First-principles data

r2SCAN gives the Bi<sub>Pb</sub> defect in PbFrF<sub>3</sub> in R3c, No. 161 (1 in every 6 substituted) a total magnetization of the cell of 1 μB and a largest local spin magnetic moment μ<sub>spin</sub> of 0.375 μB. EV93 predicts that the H<sub>O</sub> defect (next to 1 In and 2 Ta) in wolframite indium tantalate (dopant: H, 3.12%) has a total magnetization of the cell of 0.995 μB and a largest local spin magnetic moment μ<sub>spin</sub> of 0.286 μB. PBEsol predicts that Ru substituting for Ti in half-Heusler TiPtGe in F-43m (1 in 8) (remark: doubtful: the cell isn't fully relaxed) has a total magnetization of the cell of 0.000 μB and a largest local spin magnetic moment μ<sub>spin</sub> of 0.000 μB. PBEsol gives the Si<sub>As</sub> defect in Na<sub>3</sub>Cs<sub>3</sub>As<sub>2</sub> in R-3m, No. 166 (1 in every 8 substituted) a total magnetization of the cell of 1.034 μB and a largest local spin magnetic moment μ<sub>spin</sub> of 0.421 μB. PBEsol gives Cr substituting for Mn in LiMnO4 in Cmcm (25% Cr) a total magnetization of the cell of 0.998 μB and a largest local spin magnetic moment μ<sub>spin</sub> of 0.254 μB. r2SCAN gives the neutral Va<sub>Na</sub> defect in Na<sub>2</sub>H<sub>4</sub>AlO<sub>4</sub>Cl in P4/nmm, No. 129 (48-atom simulation cell) a total magnetization of the cell of 1 μB and a largest local spin magnetic moment μ<sub>spin</sub> of 0.065 μB. LDA+U predicts that the Au<sub>Cr</sub> defect in CrBaP<sub>2</sub>O<sub>7</sub> in P-1, No. 2 (1 in every 4 substituted) has a total magnetization of the cell of 11 μB and a largest local spin magnetic moment μ<sub>spin</sub> of 3.804 μB. PBEsol predicts that the neutral Va<sub>Al</sub> defect (site 5 of 8) in Al<sub>8</sub>PAs<sub>5</sub>Sb<sub>2</sub> in Cm, No. 8 (32-atom simulation cell) (remark: doubtful) has a total magnetization of the cell of 0.355 μB and a largest local spin magnetic moment μ<sub>spin</sub> of 0.043 μB.